First-principles data

Within r²SCAN, Ni at the coincidence-lattice interface of Ru(0001) on Ti(0001) (most stable site, one solute atom per 1.01 nm², matched at 16:13 surface cells, rotated by 13.9°, Ti strained by 2.2% and 2.2%) (remark: an idealized interface, with no sites tried inside the Ti) is found to have a shortest Ni-Ti distance from the solute of 2.27 angstrom, a shortest Ni-Ru distance from the solute of 2.49 angstrom, a Hirshfeld magnetic moment of the nickel solute of 0.00 Bohr magnetons and a Ni solute Voronoi volume of 12.7 Å3.